crystal & symmetry & functional & lowest q = 0 optical phonon frequency ν$_{opt}$ (minus sign if imaginary) [1/cm] \\
\hline
tetragonal LaAu$_5$F$_8$ & I$\bar{4}$m2 & GGA-PBEsol & -44.77 \\